Q: What does r2SCAN give for Re on W's site in amorphous W36Si14N50 (mean over sites) (remark: not checked against measurements; a learned potential made the glass; sites were chosen for an easy hop of the host's atom)?
A: The binding energy to a neighboring W vacancy (positive = attractive) is -0.53 eV.

Task: estimate the r2SCAN result for Ag on W's site in amorphous W64B20N16 (mean over sites) (remark: not checked against measurements; a learned potential made the glass; only 2 sites gave a value; sites were chosen for an easy hop of the host's atom).
Answer: binding energy to a neighboring W vacancy (positive = attractive) 0.84 eV, migration energy for exchange with a neighbouring W vacancy 0.21 eV and activation energy of the vacancy hop relative to that of W itself (difference in barriers minus vacancy binding) -1.52 eV

Task: estimate the RPBE on r²SCAN geometries result for substitutional Zn on the W site in amorphous Ru$_{46}$W$_{28}$N$_{26}$ (mean across local environments, one per site) (remark: not checked against measurements; a learned potential made the glass; only 1 site gave a value; sites were chosen for an easy hop of the host's atom).
Answer: binding energy to a neighboring W vacancy (positive = attractive) -0.74 eV and activation energy of the vacancy hop relative to that of W itself (difference in barriers minus vacancy binding) -0.15 eV

Q: What does RPBE on r²SCAN geometries give for substitutional P on the W site in amorphous WN (mean across local environments, one per site) (remark: not checked against measurements; a learned potential made the glass; only 1 site gave a value; sites were chosen for an easy hop of the host's atom)?
A: The binding energy to a neighboring W vacancy (positive = attractive) is -0.16 eV and the activation energy of the vacancy hop relative to that of W itself (difference in barriers minus vacancy binding) is -1.36 eV.

Q: What does r2SCAN give for substitutional Y on the W site in amorphous W$_{64}$B$_{20}$N$_{16}$ (mean across local environments, one per site) (remark: not checked against measurements; a learned potential made the glass; only 2 sites gave a value; sites were chosen for an easy hop of the host's atom)?
A: The binding energy to a neighboring W vacancy (positive = attractive) is 0.94 eV.

Task: estimate the r2SCAN result for substitutional In on the W site in amorphous W$_{4}$N (mean across local environments, one per site) (remark: not checked against measurements; a learned potential made the glass; only 2 sites gave a value; sites were chosen for an easy hop of the host's atom).
Answer: binding energy to a neighboring W vacancy (positive = attractive) 0.85 eV